Computed values

When Co6Pd2FeNi (Amm2) is calculated with PBEsol, the volume per atom is 11.5 Å³/atom.

We ran PBEsol on cubic perovskite sodium niobium oxide (remark: doubtful) and found that its hole effective mass mh* harmonically averaged over directions is 1.600 mₑ.

When zinc diselenide (Fm-3m) is calculated with vdW-DF3-opt1, the N(E) within ~0.2 eV of EF is 0.590 states/eV per atom and the Fermi velocity averaged over the Fermi surface is 8.741 10⁵ m/s.

When CsRbOsO4 (I-4) (I-4 atomic arrangement with 100% mixed pairs) is calculated with SevenNet-l3i5 (machine-learned potential), the volume per atom is 28.9 Å³/atom.

When SrSiOSe2 (P2_12_12_1) (constrained to the SrGeOSe2 lattice) is calculated with PBEsol, the calculated Eg^dir is 3.159 eV.

When PbCa3O4 (Pm-3m) is calculated with HSE06, the bulk modulus K is 103 GPa.

When ordered Mg0.2Zn0.8S0.4Se0.6 (R3m) is calculated with PET-OMat-S (machine-learned potential), the formation enthalpy is -0.86 eV/atom.

When In2GeS4 (I-4m2) (at p = 4 GPa) is calculated with PET-OMat-S (machine-learned potential), the volume per atom is 20.9 Å³/atom.

We ran HSE06 on Cu2NiSn (R3m) (at p = 2.5 GPa) and found that its N(E) within ~0.2 eV of EF is 0.315 states/eV per atom.

We ran PBEsol on La3Ag3Sb4 (I-43d) (constrained to the La3Au3Sb4 lattice) and found that its electron effective mass m* is 0.28 mₑ.

We ran r2SCAN on Ta7V (Pmmm) and found that its volume per atom is 17.5 Å³/atom.

When Ni7Ag (Fmm2) is calculated with EAM (force field), the shear modulus (VRH average) is 57.91 GPa, the isotropic Young's modulus in the Voigt–Reuss–Hill (VRH) scheme is 152.2 GPa, the isotropic Poisson ratio (VRH) is 0.314, the polycrystalline longitudinal elastic wave velocity vl is 4.870 km s⁻¹, the S-wave velocity of the polycrystalline material is 2.534 km s⁻¹ and the Debye temperature derived from elastic moduli is 369.4 K.

We ran mBEEF on Cr7Ge (Pm-3) (+2% (111) biaxial strain) and found that its N(E) within ~0.2 eV of EF is 0.784 states/eV per atom.

When Al6N5P (R3) is calculated with PBEsol, the hole effective mass mh* harmonically averaged over directions is 0.867 mₑ, the shear modulus (VRH average) is 92.75 GPa, the isotropic Young's modulus in the Voigt–Reuss–Hill (VRH) scheme is 234.9 GPa, the C11 is 310.5 GPa and the C12 is 119.5 GPa.

We ran SCAN on ordered Ba0.25Sr0.25Ca0.5S2 (P422) and found that its calculated Eg^dir is 1.742 eV.

When Hf3Zr2N4 (C2/m) (+2.4% (001) biaxial strain) is calculated with r2SCAN, the N(E) within ~0.2 eV of EF is 0.407 states/eV per atom, the energy difference ΔE with respect to the unstrained lattice is 19.24 meV per atom and the ⟨σ∥⟩ (tension positive) is 9.457 GPa.

When ZrSnPt2Se8 (P1) is calculated with GW (G0W0 from r2SCAN), the calculated E_gap is 1.17 eV.

We ran PBEsol on Ca2SnN2 (C2/m) (on the lattice of Ca2FeN2) and found that its mean NN distance is 2.039 Å and its mean bond length between the Sn site and its 3 nearest neighbours is 2.077 Å.

When ordered In0.8Ga0.2As0.2Sb0.8 (Imm2) (+1.6% (001) biaxial strain) is calculated with SOGGA (remark: doubtful), the energy difference ΔE with respect to the unstrained lattice is 2.929 meV per atom.

We ran PET-OMAD-S (machine-learned potential) on Ti12AlSi5C6 (P-62m) and found that its bulk modulus K is 158 GPa.

We ran PET-OMAD-S (machine-learned potential) on ordered TaW0.5Mo0.5N2 (P3m1) (at p = 2 GPa) and found that its volume per atom is 10.2 Å³/atom.

When zinc(II) oxide is calculated with HSE06, the calculated E_gap is 2.47 eV. In the lab, it shows a band gap of 3.37 eV (wurtzite, bulk).

When Sr2AgCuS2F2 (P-4m2) is calculated with r2SCAN (remark: doubtful), the hole effective mass mh* harmonically averaged over directions is 1.052 mₑ.

When hexagonal diamond silicon (-1.2% (11-20) biaxial strain) is calculated with PET-OMat-S (machine-learned potential), the energy difference ΔE with respect to the unstrained lattice is 3.786 meV per atom and the ⟨σ∥⟩ (tension positive) is -2.491 GPa.

We ran SevenNet-l3i5 (machine-learned potential) on Ag12NiIn3 (P4/mmm) (remark: without LO-TO splitting) and found that its highest-frequency Γ mode without LO–TO splitting is 170 cm⁻¹.

We ran PBEsol on Ti2Cu3 (Cmcm) (shear strain of +1.5% between the [001] and [100] directions) and found that its net spin moment is 0.19 μ_B/atom.

We ran HSE06+D3(BJ) on TiSnTaS6 (P3m1) (uniaxial strain ε = -1% along [11-20]) and found that its volume per atom is 19.1 Å³/atom.

We ran MS-B86bl on Nb3PbO6 (P6322) and found that its N(E) within ~0.4 eV of EF is 0.415 states/eV per atom.

We ran HSE03 on ordered Mg0.5Zn0.5S0.75Se0.25 (P3m1) and found that its calculated Eg^dir is 2.814 eV.

We ran DD-r2SCANH on WMo2Se6 (P-6m2) (-3% (0001) biaxial strain) and found that its calculated E_gap is 1.50 eV.

We ran PBEsol on Co4Pt5In (P4/mmm) (remark: without LO-TO splitting) and found that its highest-frequency Γ mode without LO–TO splitting is 259 cm⁻¹.

When InYS2 (Cmme) is calculated with SevenNet-0 (machine-learned potential), the formation enthalpy is -1.25 eV/atom.